Simulation summary

[HSE] WP (P63/mmc), started as wurtzite (remark: doubtful: it includes the strain energy of another functional's geometry): energy relative to the Pnma structure = 768.8 meV/atom
[DFT-LDA] cubic CaH2 (calcium hydride) (Fm-3m, No. 225): energy relative to the Pnma structure = 57.64 meV/atom
[HSE] tetragonal AgTlTe (silver thallium telluride) (P4/nmm, No. 129) (remark: doubtful: it includes the strain energy of another functional's geometry): energy relative to the Pnma structure = 0.45 meV/atom
[r²SCAN] orthorhombic YScO3 (yttrium scandium oxide) (Imma, No. 74): energy relative to the Pnma structure = 67.34 meV/atom
[r²SCAN+D3(BJ)-ATM] monoclinic Ca2SiO4 (P2_1/m, No. 11): energy relative to the Pnma structure = 31.39 meV/atom
[vdW-DF-cx] hexagonal TiPtSi (titanium platinum silicide) (P6_3mc, No. 186) (remark: doubtful: it includes the strain energy of another functional's geometry): energy relative to the Pnma structure = 93.31 meV/atom
[WC] NiSi (Fm-3m) (remark: doubtful: it includes the strain energy of another functional's geometry): energy relative to the Pnma structure = 547.5 meV/atom
[r²SCAN] fluorite ZrO2: energy relative to the Pnma structure = -32.73 meV/atom
[RPA@r²SCAN] fluorite-type SnO2 (Fm-3m, No. 225): energy relative to the Pnma structure = 107.2 meV/atom